SCAN predicts that orthorhombic Cr2OSI2 (Pmm2, No. 25) has a magnetic moment of 1.00 μ_B/atom.